Simulation summary

| formula | space group | case | functional | workfunction [eV] |
|---|---|---|---|---|
| (110)-oriented tetragonal Ag2 Al1 Cu1 surface | P4mm | 4.3 Å thick | DFT (r2SCAN) | 4.46 |